First-principles data

r2SCAN gives Cu2InGaSe4 (space group No. 82) an enthalpy of formation of -0.6 eV atom⁻¹.
r2SCAN predicts that RhBiSb (space group P21/c) has an enthalpy of formation of -0.4 eV atom⁻¹.
r2SCAN predicts that Cu8Ga7TcO16 (space group No. 1) has an enthalpy of formation of -1.2 eV atom⁻¹.
LDA predicts that Y4HfN5 (space group Immm) has an enthalpy of formation of -2.1 eV atom⁻¹.